DFT results

1. Ag7Cu3 [P4mm], (110) surface, 8.0 Å film: r²SCAN+SOC (remark: doubtful) electronic density of states near the Fermi level (within about 0.2 eV) 0.247 states/eV per atom
2. Ti5Si [Cmmm], (100) surface plane, 7.8 Å thin film: PET-OMAD-S (machine-learned potential) surface energy per unit area 1.74 J/m^2
3. lutetium dodecaboride (LuB12) [Fm-3m], (001) surface plane, 11.1 Å thin film: DFT (r2SCAN) calculated bandgap energy 0.00 eV; vs expt.: bulk LuB12 (Fm-3m): band gap = 0 eV (a metal, no gap)
4. HZn2BO4 [P21], Si substituting for B, 12.5% Si: DFT (PBEsol) net spin magnetic moment per cell 1 μB, largest single-site spin moment (m_max) 0.108 μB
5. Zr2Ti5N7 [I4/mmm], point defect W_Ti (site 3 of 3), dopant: W, 20%: WC electronic density of states near the Fermi level (within about 0.4 eV) 0.456 states/eV per atom
6. AgCd2InS4 [Cm], point defect Zn_Cd (site 2 of 2), 1 in every 8 substituted: hybrid DFT (HSE06) calculated largest gap near E_F 1.293 eV, calculated gap between the highest occupied and lowest unoccupied levels 1.293 eV
7. Cs2BaI4 [C2/m], (001) surface, 9.3 Å film: HSE12 calculated direct gap E_g,dir 4.777 eV
8. PoSbBr [P3m1]: HSE06+D3(BJ) calculated bandgap energy 0.66 eV